Q: What does PET-OMat-S (machine-learned potential) give for ZrAgAu (space group I4mm)?
A: The lowest optical phonon at the zone centre (negative if imaginary) is 107.8 cm⁻¹.

Task: estimate the DFT (PBEsol) result for Y6C3Se2S (space group #12) (biaxially strained by +1.5% in the (001) plane).
Answer: lowest optical phonon at the zone centre (negative if imaginary) 117.9 cm⁻¹

Q: What does SevenNet-0 (machine-learned potential) give for cubic zirconium trialuminide (at 6 GPa)?
A: The lowest optical phonon at the zone centre (negative if imaginary) is 200.6 cm⁻¹.

Q: What does HSE12s give for Zr2CuZn (space group #123)?
A: The lowest optical phonon at the zone centre (negative if imaginary) is 116.5 cm⁻¹.

Q: What does DFT (PBEsol) give for In3AlSb2As2 (space group #5) (at 1.5 GPa)?
A: The lowest optical phonon at the zone centre (negative if imaginary) is 42.18 cm⁻¹.

Task: estimate the DFT (PBEsol) result for Sr2AgSi (space group #38).
Answer: lowest optical phonon at the zone centre (negative if imaginary) 70.62 cm⁻¹, electron-phonon coupling constant λ 0.292 and electrons' mean free path at 300 K 6.209 nm

Task: estimate the SevenNet-0 (machine-learned potential) result for KLi2Sb (space group #38).
Answer: lowest optical phonon at the zone centre (negative if imaginary) 11.77 cm⁻¹

Task: estimate the DFT (PBEsol) result for CaMgO2 (space group Pmmn) (+2.4% biaxial strain in the (001) plane).
Answer: lowest optical phonon at the zone centre (negative if imaginary) -64.89 cm⁻¹, mean electronic relative permittivity 3.693 and long-wavelength refractive index (mean over directions) 1.922